Computed values

Task: estimate the N12 result for tetragonal AgBa2 (I4/mmm, no. 139) (remark: doubtful: it includes the strain energy of another functional's geometry).
Answer: formation energy from the elements -0.08 eV/atom